Calculated properties

With r2SCAN, we obtain for monoclinic Sc2W4Ga3C3 (space group C2/c) a Sc-site Vzz of -1.06 ×10²¹ V/m², a quadrupole asymmetry parameter for scandium of 0.63, a magnitude of e²qQ/h at the Sc site of 5.63 MHz and a Sc NQR frequency ν_NQR (highest line) of 1.16 MHz.

Calculations on monoclinic Ta6Ru5Rh (space group C2/m) with r2SCAN yield a Rh-site Vzz of 8.07 ×10²¹ V/m² and a quadrupole asymmetry parameter for rhodium of 0.19.